First-principles data

RPBE//r2SCAN+rVV10 predicts that the etch step (*O)2Si(OH)2 + H2O(g) → (*O)Si(OH)3 + *OH (H2O breaking the Si-O back bond) on OH-covered amorphous SiO$_2$ (4.1 nm⁻²) (at a site where one Si atom starts bonded to O at 1.60, O at 1.63, O at 1.64, O at 1.64 Å, 1.45 nm² cell) (remark: not checked against measurements; one patch of a glass that a learned potential made; one site of one small amorphous model; the surface is metastable, as it has a lower form) has a reaction energy (from the separated reactants to the product) of 0.23 eV and a reaction energy (from the separated reactants to the product, at the best site found) of -0.40 eV.
PBEsol on HSE06 geometries gives the $\mathrm{Hf_{La}}$–$\mathrm{V_{O}}$ center in hexagonal La$_2$O$_3$ (charge -2, spin 3/2, on the O site with 4 La at a mean 2.39 Å, about C3v symmetry, nucleus: La with 7 O at 2.36 to 2.80 Å, 3.69 Å from the atom with the most spin) (remark: the ground state is unsure) a net spin on the atom (in its Voronoi cell) of 0.151 electrons.
rev-vdW-DF2 gives the reaction Ni(CH3NC(CH3)NCH2)(Me-amd)* → Ni(Me-amd)* + CH3NC(CH3)NCH2* on Al-terminated NiAl(100) (Me-amd: N,N'-dimethylacetamidinate) (remark: an earlier saddle may be higher) a Ni-C distance in the transition state (breaking bond) of 2.50 Å, a magnitude of the transition state's imaginary frequency (rigid slab) of 198 cm-1, a net Bader charge on the adsorbate in the transition state of -5.57 e and a zero-point correction to the forward barrier of -0.07 eV.
LAK + defect scattering theory gives O at a vacancy of Pt near Pt on Si's site in orthorhombic PtSi (Pnma) (remark: not checked against measurements; the crystal distorts easily, so it may depend on the cell; may depend on the cell's size) a residual resistivity in the dilute limit (averaged over directions) of 54.2 μΩ cm per at.%.